BaSrMgP2 (space group Cmc21) was studied in TASK, where its calculated min. direct gap minus E_g (TASK mGGA) equals 0.18 eV.